First-principles data

With r2SCAN meta-GGA, we obtain for Ga2BAs2Sb(100) surface (space group #44) (t_film = 9.7 Å) a calculated lowest direct bandgap of 1.107 eV.

Calculations on Li2ThBr6 (space group #162) with rVV10 yield a calculated lowest direct bandgap of 3.798 eV.

With HSE06 hybrid DFT, we obtain for BaTiO3 (barium titanate) (space group #12) a calculated lowest direct bandgap of 5.492 eV. When BaTiO3 (tetragonal, P4mm) is measured, the smallest direct gap is 3.05 eV (single crystal, 298 K, from k^2 extrapolation, optical absorption edge).

Calculations on the (100) surface of Cd3SnSe4 (space group I-42m) (15.6 Å film) with r2SCAN meta-GGA yield a calculated lowest direct bandgap of 0.216 eV.

Calculations on the (010) surface of AgMnO4 (space group P21/c) (4.2 Å film) with HSE06 hybrid DFT yield a calculated lowest direct bandgap of 2.772 eV.

Calculations on a (100)-oriented surface of CdSeO4 (cadmium selenate) (space group #31) (t_film = 13.1 Å) with DFT-LDA yield a calculated lowest direct bandgap of 2.315 eV.

With HSEsol, we obtain for a (010)-oriented surface of ZnTe (zinc telluride) (space group #59) (t_film = 13.2 Å) a calculated lowest direct bandgap of 2.361 eV. As measured, bulk ZnTe (F-43m) has a band gap of 2.3 eV (bulk).

Calculations on a sheet of ScBi2SbTe6 (space group Pm) (2 layers) with HISS yield a calculated lowest direct bandgap of 1.355 eV and a hole effective mass (harmonic mean over directions) of 0.755 m_e.

Calculations on the (11-20) surface of YGaSe2 (space group R-3m) (6.0 Å film) with DFT (PBEsol) (remark: doubtful: the gap is so narrow that the bands may be crossed or inverted) yield a calculated lowest direct bandgap of 0.433 eV.

Calculations on Zn2CdO3 (space group #36) with HSE06@PBE yield a calculated lowest direct bandgap of 1.871 eV.

Calculations on the (010) surface of PtGeTe (space group Pca21) (12.6 Å film) with HISS yield a calculated lowest direct bandgap of 0.829 eV.

With HSE06 hybrid DFT, we obtain for the (100) surface of Cd4SSe2Te (space group I-42m) (15.3 Å film) (remark: doubtful: the cell's symmetry or starting geometry may have kept it from a lower structure) a calculated lowest direct bandgap of 1.136 eV.

With HSEsol, we obtain for Tl2HSBr(100) surface (space group #11) (t_film = 18.0 Å) a calculated lowest direct bandgap of 2.539 eV.

With HSE03+SOC, we obtain for a two-dimensional (2D) nanosheet of ZrSe2I2 (space group #12) (number of layers: 4) a calculated lowest direct bandgap of 1.677 eV.

With HSE06 hybrid DFT, we obtain for AgSbSe(010) surface (space group #62) (t_film = 6.4 Å) a calculated lowest direct bandgap of 1.396 eV.

Calculations on BaAl2S4 (space group P4/nbm) with HISS+SOC yield a calculated lowest direct bandgap of 5.402 eV and a hole effective mass (harmonic mean over directions) of 0.866 m_e. Measurements on BaAl2S4 (cubic, Pa-3) find a band gap of 4.1 eV.